DFT (r2SCAN) predicts that CoRh4V4 (I4/mmm) has a mean spins with what they induce (V) of 0.57 μB and a mean spins with what they induce (Co) of 1.03 μB. r2SCAN+U predicts that EuRhSiN (P4/nmm) has a mean spins with what they induce (Eu) of 6.98 μB. r2SCAN+U predicts that BaCo2O8V2 (R-3) has a mean spins with what they induce (Co) of 3 μB. r2SCAN+U gives pseudobrookite-type CoO5Ti2 a mean spins with what they induce (Co) of 3 μB. r2SCAN+rVV10 predicts that C16H12MnN2O4 (P-1) has a mean spins with what they induce (Mn) of 5 μB. DFT (r2SCAN) predicts that 3R-TaSe2 (R3m) has a mean spins with what they induce (Ta) of 1.22 μB. r2SCAN+U predicts that Cu2F6NiTl2 (C2/m) has a mean spins with what they induce (Ni) of 2 μB. DFT (r2SCAN) predicts that CrF2InSe (P4/mmm) has a mean spins with what they induce (Cr) of 3.76 μB. r2SCAN+U predicts that Li2CrV3O8 (C2/c) has a mean spins with what they induce (Cr) of 3 μB. DFT (r2SCAN) gives AlO4Os (I41md) a mean spins with what they induce (Os) of 2.45 μB. r2SCAN+rVV10 predicts that C6H4Cl2N2Ni (Pnma) has a mean spins with what they induce (Ni) of 2 μB. DFT (r2SCAN) gives NaReBr6 (C2/m) a mean spins with what they induce (Re) of 1.99 μB. DFT (r2SCAN) predicts that AgMg4Sc (P4/mmm) has a mean spins with what they induce (Sc) of 0.67 μB. r2SCAN+U+rVV10 gives NiCl2·2H2O (C2/m) a mean spins with what they induce (Ni) of 2 μB. DFT (r2SCAN) gives SrCaMn2O6 (Cmmm) a mean spins with what they induce (Mn) of 2.9 μB. r2SCAN+U gives Al2CrLi3O6 (C2/m) a mean spins with what they induce (Cr) of 3 μB. r2SCAN+U predicts that O5PSnV (P-1) has a mean spins with what they induce (V) of 2 μB. r2SCAN+U gives LuTiO3 (Pnma) a mean spins with what they induce (Ti) of 1 μB. DFT (r2SCAN) gives Rb2TcF6 (P-3m1) a mean spins with what they induce (Tc) of 3 μB. DFT (r2SCAN) predicts that CCaCr (P4/nmm) (remark: With all its spins parallel, the crystal lies 48 meV per spin above this order in r2SCAN+rVV10, which is far less than in the model. So its spins don't follow the model, and none of these values can be relied on) has a mean spins with what they induce (Cr) of 1 μB. r2SCAN+U predicts that Cs2EuI4 (I4/mmm) has a mean spins with what they induce (Eu) of 6.95 μB. DFT (r2SCAN) gives Co2Ga3Zr (P6/mmm) (remark: With all its spins parallel, the crystal lies 9.2 meV per spin above this order in r2SCAN, which is far less than in the model. So its spins don't follow the model, and none of these values can be relied on) a mean spins with what they induce (Co) of 0.53 μB. r2SCAN+U predicts that VP4O12 (C2/c) has a mean spins with what they induce (V) of 1 μB. r2SCAN+rVV10 predicts that C14H32B2MnO18 (P-1) has a mean spins with what they induce (Mn) of 5 μB. DFT (r2SCAN) predicts that CoSiY (P4/nmm) has a mean spins with what they induce (Co) of 0.69 μB. r2SCAN+U gives RaMnP2O7 (P-1) a mean spins with what they induce (Mn) of 5 μB. DFT (r2SCAN) gives AsMnSe (Pmn21) a mean spins with what they induce (Mn) of 3.8 μB. r2SCAN+U+rVV10 predicts that Cl6MnRbSb (P312) has a mean spins with what they induce (Mn) of 5 μB. DFT (r2SCAN) gives O2PtRb2 (I4/mmm) a mean spins with what they induce (Pt) of 2 μB. r2SCAN+rVV10 gives C6H6Cl2FeN2S2 (C2/c) a mean spins with what they induce (Fe) of 4 μB. r2SCAN+rVV10 gives Br5ClTcTl2 (I4mm) a mean spins with what they induce (Tc) of 3 μB. DFT (r2SCAN) gives FeNi2O4 (Fd-3m) a mean spins with what they induce (Fe) of 2 μB.